Q: What does r²SCAN give for an O atom (bonded to 1 In and 2 Ga; 3.27 Å from the defect) at an O vacancy with one H 3.2 Å away (charge -1; as H on metal; the missing O was bonded to 3 Ga; the metals nearest to the vacant site are Ga at 1.6 Å, In at 1.8 Å, Ga at 2.1 Å, Ga at 3.1 Å and Ga at 3.4 Å) in amorphous In-Ga oxide (In:Ga = 1:5) (remark: not checked against measurements; a learned potential made the glass; metals trap two of the electrons, and in HSE06 such forms are almost never as stable as charge +1; without the cell's charged background, about 0.2 eV higher per unit of positive charge; with the core hole its sign may differ)?
A: The initial-state O 1s binding-energy shift (relative to its element's mean in the defect-free film) is -0.22 eV and the initial-state O 1s binding-energy shift (relative to the same atom without the defect) is -0.39 eV.

Q: What does r²SCAN give for an O atom (bonded to 2 Ga and 2 Zn; 3.53 Å from the defect) at interstitial H (charge -1; as H on metal; nearest metals Zn at 1.6 Å, Zn at 1.8 Å, Ga at 3.1 Å, Ga at 3.2 Å and Zn at 3.3 Å) in amorphous Ga-Zn oxide (Ga:Zn = 1:1) (remark: not checked against measurements; a learned potential made the glass; usually not the lowest form at this charge; without the cell's charged background, about 0.2 eV higher per unit of positive charge; with the core hole its sign may differ)?
A: The initial-state O 1s binding-energy shift (relative to its element's mean in the defect-free film) is 0.04 eV and the initial-state O 1s binding-energy shift (relative to the same atom without the defect) is 0.10 eV.

Task: estimate the r²SCAN result for an O atom (bonded to 1 Ga and 3 Zn; 3.36 Å from the defect) at an O vacancy (charge +2; the missing O was bonded to 4 Zn; nearest metals Zn at 2.4 Å, Zn at 2.8 Å, Zn at 3.0 Å, Zn at 3.1 Å and Ga at 3.6 Å) in amorphous In-Ga-Zn oxide (In:Ga:Zn = 1:3:6) (remark: not checked against measurements; a learned potential made the glass; includes a lasting rearrangement of the glass; without the cell's charged background, about 0.2 eV higher per unit of positive charge; with the core hole its sign may differ).
Answer: initial-state O 1s binding-energy shift (relative to its element's mean in the defect-free film) 0.52 eV and initial-state O 1s binding-energy shift (relative to the same atom without the defect) 0.16 eV

Task: estimate the r²SCAN result for an O atom (bonded to 4 Zn; 3.20 Å from the defect) at an O vacancy (charge +2; the missing O was bonded to 2 In and 2 Zn; nearest metals Zn at 2.0 Å, In at 2.4 Å, Zn at 2.6 Å, In at 2.9 Å and Zn at 3.3 Å) in amorphous indium zinc oxide with an atomic In:Zn ratio of 1:5 (remark: not checked against measurements; a learned potential made the glass; without the cell's charged background, about 0.2 eV higher per unit of positive charge; with the core hole its sign may differ).
Answer: initial-state O 1s binding-energy shift (relative to its element's mean in the defect-free film) 0.33 eV and initial-state O 1s binding-energy shift (relative to the same atom without the defect) 0.24 eV

Q: What does r²SCAN give for an O atom (bonded to 2 In and 1 Zn; 3.17 Å from the defect) at interstitial H (charge +1; as a hydroxyl; nearest metals In at 2.6 Å, In at 2.7 Å, In at 2.8 Å, Zn at 3.0 Å and In at 3.1 Å) in amorphous In-Zn oxide (In:Zn = 1:1) (remark: not checked against measurements; a learned potential made the glass; without the cell's charged background, about 0.2 eV higher per unit of positive charge; with the core hole its sign may differ)?
A: The initial-state O 1s binding-energy shift (relative to its element's mean in the defect-free film) is -0.14 eV and the initial-state O 1s binding-energy shift (relative to the same atom without the defect) is 0.01 eV.

Q: What does r²SCAN give for an O atom (bonded to 1 In, 1 Ga and 1 Zn; to 2 In, 1 Ga and 1 Zn without the defect; 3.05 Å from the defect) at an O vacancy (charge 0; the missing O was bonded to 2 In and 1 Ga; nearest metals In at 1.4 Å, Ga at 1.8 Å, In at 2.9 Å, In at 3.3 Å and Zn at 3.5 Å) in amorphous indium gallium zinc oxide with an atomic ratio of In:Ga:Zn = 3:1:1 (remark: not checked against measurements; a learned potential made the glass; includes a lasting rearrangement of the glass; with the core hole its sign may differ)?
A: The initial-state O 1s binding-energy shift (relative to its element's mean in the defect-free film) is -0.04 eV and the initial-state O 1s binding-energy shift (relative to the same atom without the defect) is -0.55 eV.

Task: estimate the r²SCAN result for an O atom (neighbours Ga at 1.85 Å (which has 5 O), In at 2.09 Å (4 O), In at 2.12 Å (6 O); 3.87 Å from the defect) at interstitial H (charge -1; as H on metal; nearest metals Ga at 1.6 Å, In at 2.0 Å, Zn at 3.0 Å, Ga at 3.1 Å and In at 3.5 Å) in amorphous indium gallium zinc oxide with an atomic ratio of In:Ga:Zn = 2:3:1 (remark: not checked against measurements; a learned potential made the glass; usually not the lowest form at this charge; includes a lasting rearrangement of the glass; without the cell's charged background, about 0.2 eV higher per unit of positive charge; with the core hole its sign may differ).
Answer: initial-state O 1s binding-energy shift (relative to its element's mean in the defect-free film) -0.59 eV and initial-state O 1s binding-energy shift (relative to the same atom without the defect) -0.41 eV

Task: estimate the r²SCAN result for an O atom (bonded to 2 In and 1 Zn; to 2 In and 2 Zn without the defect; 2.23 Å from the defect) at an O vacancy holding two H (charge +2; as one H on metal and a hydroxyl; the missing O was bonded to 1 In and 2 Zn; nearest metals Zn at 1.9 Å, Zn at 2.0 Å, In at 2.2 Å, Zn at 2.7 Å and Zn at 3.1 Å) in amorphous indium gallium zinc oxide with an atomic ratio of In:Ga:Zn = 5:1:6 (remark: not checked against measurements; a learned potential made the glass; without the cell's charged background, about 0.2 eV higher per unit of positive charge; with the core hole its sign may differ).
Answer: initial-state O 1s binding-energy shift (relative to its element's mean in the defect-free film) -0.31 eV and initial-state O 1s binding-energy shift (relative to the same atom without the defect) -0.10 eV

Task: estimate the r²SCAN result for an O atom (bonded to 2 In, 1 Ga and 1 Zn; 3.95 Å from the defect) at an O vacancy (charge +2; the missing O was bonded to 2 In and 1 Zn; nearest metals In at 1.7 Å, In at 2.4 Å, Zn at 2.8 Å, Ga at 3.1 Å and Zn at 3.5 Å) in amorphous indium gallium zinc oxide with an atomic ratio of In:Ga:Zn = 2:1:2 (remark: not checked against measurements; a learned potential made the glass; without the cell's charged background, about 0.2 eV higher per unit of positive charge; with the core hole its sign may differ).
Answer: initial-state O 1s binding-energy shift (relative to its element's mean in the defect-free film) 0.38 eV and initial-state O 1s binding-energy shift (relative to the same atom without the defect) -0.05 eV

Q: What does r²SCAN give for an O atom (neighbours Ga at 1.85 Å (which has 2 O), Ga at 1.92 Å (5 O), In at 2.16 Å (6 O); 2.54 Å from the defect) at an O vacancy with one H 2.7 Å away (charge -1; as H on metal; the missing O was bonded to 1 In, 1 Ga and 1 Zn; the metals nearest to the vacant site are In at 1.3 Å, Ga at 1.6 Å, Zn at 2.7 Å, In at 3.1 Å and Ga at 3.4 Å) in amorphous InGaZnO4 generated with a cooling rate of 270 K/ps (remark: not checked against measurements; a learned potential made the glass; metals trap two of the electrons, and in HSE06 such forms are almost never as stable as charge +1; without the cell's charged background, about 0.2 eV higher per unit of positive charge; with the core hole its sign may differ)?
A: The initial-state O 1s binding-energy shift (relative to its element's mean in the defect-free film) is 0.03 eV and the initial-state O 1s binding-energy shift (relative to the same atom without the defect) is 0.48 eV.

Q: What does r²SCAN give for an O atom (bonded to 3 Ga; 3.22 Å from the defect) at interstitial H (charge -1; as a hydroxyl; nearest metals Ga at 2.3 Å, Zn at 2.5 Å, Ga at 2.7 Å, Zn at 2.8 Å and Ga at 2.9 Å) in amorphous gallium zinc oxide with an atomic Ga:Zn ratio of 2:1 (remark: not checked against measurements; a learned potential made the glass; metals trap two of the electrons; without the cell's charged background, about 0.2 eV higher per unit of positive charge; with the core hole its sign may differ)?
A: The initial-state O 1s binding-energy shift (relative to its element's mean in the defect-free film) is -0.40 eV and the initial-state O 1s binding-energy shift (relative to the same atom without the defect) is -0.47 eV.

Task: estimate the r²SCAN result for an O atom (bonded to 3 In and 1 Zn; 2.94 Å from the defect) at interstitial H (charge +1; as a hydroxyl; nearest metals In at 2.6 Å, In at 2.8 Å, In at 2.9 Å, In at 2.9 Å and In at 3.1 Å) in amorphous indium zinc oxide with an atomic In:Zn ratio of 5:1 (remark: not checked against measurements; a learned potential made the glass; without the cell's charged background, about 0.2 eV higher per unit of positive charge; with the core hole its sign may differ).
Answer: initial-state O 1s binding-energy shift (relative to its element's mean in the defect-free film) -0.09 eV and initial-state O 1s binding-energy shift (relative to the same atom without the defect) -0.12 eV